NiNb₂Se₆ (space group #12) was studied in rVV10, where its mean distance between the nickel site and the 4 closest atoms equals 2.360 angstrom.